Simulation summary

1. m-zirconium(IV) oxide, zirconium-site germanium next to zirconium-site gallium, charge 0, spin 1/2, about C1 symmetry, nucleus: Zr with 7 O at 2.02 to 2.37 Å, 2.37 Å from the atom with the most spin: PBEsol on HSE06 geometries (remark: a lower, rearranged state exists; the sign means little, as η is near 1) quadrupolar coupling constant of ⁹¹Zr -46.6 MHz